Simulation summary

PI3, freestanding sheet by PBE → mean electron effective mass 0.45 electron masses